formula  system  method  result
first-order saddle point on the gas-phase protolysis pathway from Zn(CH3)2 + CH3OH to Zn(CH3O)(CH3) + CH4  reaction path with 2S+1 = 1  ωB97X-D3(BJ)  H-C distance (forming bond) 1.42 angstrom; forming-bond H-C Mayer BO 0.48
transition state of the gas-phase protolysis Si(CH3)3(N(CH3)2) + HCOOH → Si(CH3)2(N(CH3)2)(OCHO) + CH4  reaction path with 2S+1 = 1  ωB97X-D3(BJ)  H-C distance (forming bond) 1.30 angstrom; forming-bond H-C Mayer BO 0.51
transition state of the gas-phase protolysis Ru(C2H5)Cp(CO)2 + HCOOH → Ru(HCOO)Cp(CO)2 + C2H6  singlet pathway, elementary step 1 of 2  ωB97X-D3(BJ)  H-C bond distance (bond that forms during the reaction) 1.29 angstrom; H-C Mayer bond order (bond formed by the reaction) 0.44
Al(CH3)2Cl + SiHCl3 → Al(SiCl3)(CH3)Cl + CH4 silylation transition state in the gas phase  reaction path with 2S+1 = 1  ωB97X-D3(BJ)  H-C distance (forming bond) 1.51 angstrom; forming-bond H-C Mayer BO 0.30